compound; symmetry; case; functional; calculated energy gap [eV]
MnAl₄; R3̄m, No. 166; under an applied pressure of 4.5 GPa; DFT (PBE); 0.0
KLaCr2O6; P4/mmm; at 8 GPa; DFT (PBE); 0.0
ordered Rb₂Zn₀.₅Hg₀.₅Cl₄; Pm, No. 6; -; DFT (PBEsol); 3.1
Al₇Ru₂Nb₃; Fmmm, No. 69; biaxial ε∥ = -1.5%, (100) plane; DFT (r2SCAN); 0.0